c-BN, B monovacancy adjacent to a substitutional S impurity at the N site, charge -1, spin 1/2, about C3v symmetry, nucleus: N with 3 B at 1.49 to 1.51 Å, 2.35 Å from the atom with the most spin, mean of 3 alike / PBEsol on HSE06 geometries / a_iso(¹⁴N): 18.8 MHz / axial part b of the ¹⁴N hyperfine interaction (A∥ = a_iso + 2b): 7.95 MHz / CQ(¹⁴N): -1.92 MHz / spin-up minus spin-down electron count in the atom's Voronoi cell: 0.149 electrons
wurtzite AlN, substitutional Zn impurity at the Al site adjacent to a substitutional O impurity at the N site, charge +1, spin 1/2, about Cs symmetry, nucleus: N with 3 Al at 1.86 to 1.90 Å and 1 Zn at 1.92 Å, 3.26 Å from the atom with the most spin, mean of 2 alike / PBEsol on HSE06 geometries / a_iso(¹⁴N): 1.88 MHz / axial part b of the ¹⁴N hyperfine interaction (A∥ = a_iso + 2b): 4.51 MHz / CQ(¹⁴N): 1.27 MHz / spin-up minus spin-down electron count in the atom's Voronoi cell: 0.090 electrons
hexagonal GaN, substitutional Fe impurity at the Ga site adjacent to a substitutional Be impurity at the Ga site, charge -1, spin 5/2, about C1 symmetry, nucleus: N with 3 Ga at 1.94 to 1.95 Å and 1 Fe at 1.98 Å, 1.98 Å from the atom with the most spin / r²SCAN on HSE06 geometries (remark: in a test radical the isotropic part was over 25% off the all-electron value) / a_iso(¹⁴N): 6.39 MHz / axial part b of the ¹⁴N hyperfine interaction (A∥ = a_iso + 2b): 1.01 MHz
zircon-type ZrSiO4, substitutional N impurity at the O site adjacent to a substitutional La impurity at the Zr site, charge +1, spin 1/2, about C1 symmetry, nucleus: N with 1 O at 1.37 Å, 1 Si at 1.81 Å, 1 Zr at 2.26 Å and 1 La at 2.64 Å, part of the defect and with the most spin / PBEsol on HSE06 geometries (remark: a lower, rearranged state exists) / a_iso(¹⁴N): 26.4 MHz / axial part b of the ¹⁴N hyperfine interaction (A∥ = a_iso + 2b): 31.0 MHz / CQ(¹⁴N): -5.93 MHz / spin-up minus spin-down electron count in the atom's Voronoi cell: 0.575 electrons
corundum (Al2O3), substitutional Zn impurity at the Al site adjacent to a substitutional N impurity at the O site, charge 0, spin 1, about C1 symmetry, nucleus: N with 3 Al at 1.90 to 2.23 Å and 1 Zn at 2.28 Å, part of the defect and with the most spin / PBEsol on HSE06 geometries / a_iso(¹⁴N): 13.7 MHz / axial part b of the ¹⁴N hyperfine interaction (A∥ = a_iso + 2b): -17.0 MHz / CQ(¹⁴N): -5.30 MHz / spin-up minus spin-down electron count in the atom's Voronoi cell: 1.361 electrons
beta-Si3N4 in P6_3/m, Ag at an interstitial site, charge 0, spin 1/2, about C3h symmetry, nucleus: N with 3 Si at 1.73 to 1.74 Å, 5.98 Å from the atom with the most spin, mean of 6 alike / HSE06 hybrid DFT / a_iso(¹⁴N): 1.17 MHz / axial part b of the ¹⁴N hyperfine interaction (A∥ = a_iso + 2b): 0.07 MHz / CQ(¹⁴N): -2.36 MHz / η: 0.08 / spin-up minus spin-down electron count in the atom's Voronoi cell: 0.002 electrons / site-projected net spin of p character (PAW sphere): 0.001 electrons
sinoite (Si2N2O), substitutional C impurity at the N site adjacent to a substitutional C impurity at the N site, charge 0, spin 1, about C1 symmetry, nucleus: N with 3 Si at 1.72 to 1.73 Å, 2.83 Å from the atom with the most spin / HSE06 hybrid DFT / a_iso(¹⁴N): 3.77 MHz / axial part b of the ¹⁴N hyperfine interaction (A∥ = a_iso + 2b): 0.81 MHz / CQ(¹⁴N): -2.15 MHz / η: 0.10 / spin-up minus spin-down electron count in the atom's Voronoi cell: 0.030 electrons / l = 0 projected spin population in the atom's PAW sphere: 0.003 electrons
hexagonal La2O3, H at an interstitial site adjacent to a substitutional N impurity at the O site, charge +1, spin 1/2, on the O site with 6 La at a mean 2.73 Å, about C1 symmetry, nucleus: N with 1 H at 1.03 Å and 6 La at 2.78 to 2.92 Å, part of the defect and with the most spin / HSE06 hybrid DFT (remark: this charge is never the stable one) / a_iso(¹⁴N): 19.1 MHz / axial part b of the ¹⁴N hyperfine interaction (A∥ = a_iso + 2b): 37.8 MHz / CQ(¹⁴N): -5.52 MHz / η: 0.89 / spin-up minus spin-down electron count in the atom's Voronoi cell: 0.795 electrons / l = 0 projected spin population in the atom's PAW sphere: 0.017 electrons